First-principles data

A neutral aluminum-on-scandium antisite defect in yttrium scandium aluminum nitride YScAl2N4 (No. 10) (32-atom cell) was studied in DFT-PBEsol, where its mean outward displacement of first-shell atoms from the defect site equals -0.072 angstrom and its max. displacement of host atoms equals 0.077 angstrom.

Within PET-OMAD-S (machine-learned potential), the (100) surface of Hf5C2N3 (R-3m) (5.6 Å film) is found to have a surface formation energy of 3.66 J/m^2.

AlBN2 (No. 26) was studied in DFT-PBEsol, where its lattice parameter along the a axis equals 2.816 angstrom, its length of lattice vector b equals 5.014 angstrom, its c equals 4.555 angstrom, its calculated density equals 3.398 g/cm3, its mean nearest-neighbour (NN) spacing equals 1.656 angstrom and its Al–neighbour distance averaged over the 4 closest atoms equals 1.865 angstrom.

Within PBE+D3(BJ), a free-standing 2D crystal of manganese rhenium sulfide MnReS4 (No. 2) (2 layers) (remark: doubtful) is found to have a conduction band minimum below the vacuum level of 4.80 eV.

Within PBE0, Ge3Sn3N8 (P-6) is found to have a computed largest spacing between adjacent energy levels near the Fermi level of 2.520 eV and a computed occupied-unoccupied gap of 2.520 eV.

Iodine incorporated on the selenium sublattice (site 1 of 3) in Mo2SSe3 (No. 187) (16.7% I) was studied in DFT (LDA) (remark: doubtful), where its total spin moment per cell equals 0.000 μB and its highest spin magnetic moment among all atomic sites equals 0.000 μB.

Within PET-OMat-S (machine-learned potential), Pd4Se3S5 (No. 146) is found to have a bulk modulus B of 85 GPa.

Within DFT-PBEsol, the (001) surface plane of fcc silver (10.1 Å film) is found to have a DOS within ~0.2 eV of EF of 0.261 states/eV per atom.

Within PW91, the (11-20) surface plane of CaZn2AsSb (No. 156) (8.5 Å film) is found to have a conduction band minimum below the vacuum level of 3.35 eV.

Within r2SCAN+rVV10, a neutral vacancy (site 1 of 2) in 4H-germanium (72-atom cell, from the pure elements) (remark: doubtful: it includes the strain energy of another functional's geometry) is found to have a formation energy E_f of 2.55 eV.

Within rev-vdW-DF2, a free-standing 2D crystal of 4H-niobium diselenide (No. 187) (2 layers) is found to have a DOS within ~0.2 eV of EF of 0.908 states/eV per atom.

Within PET-MAD-S 1.6+D3(BJ) (machine-learned potential), ZrPtS2Se2 (No. 6) is found to have a bulk modulus B of 36 GPa.

The (010) surface plane of lanthanum scandium indium oxide La2ScInO6 (No. 14) (8.6 Å film) was studied in DFT-PBE, where its conduction band minimum below the vacuum level equals 2.83 eV.

Within DFT-HSE06, Lu2Si4TaNbO16 (No. 115) is found to have a computed band gap of 4.36 eV.

Within DFT-PBEsol, zincblende aluminum nitride is found to have a bulk modulus B of 202 GPa. Measurements on AlN (wurtzite, P63mc) find a bulk modulus of 210 GPa (300 K).

Neutral hydrogen at an interstitial site in β-zirconium monosilicide (No. 63) (24-atom cell, Si-rich) was studied in DFT-PBE (remark: doubtful: it includes the strain energy of another functional's geometry), where its formation energy E_f equals 0.19 eV.